compound; symmetry; case; functional; remark; formation energy [eV]
Cs2InCl5; #107; neutral point defect V_Cs, supercell size: 32 atoms, reference: pure elements; WC; doubtful: it includes the strain energy of another functional's geometry; 6.0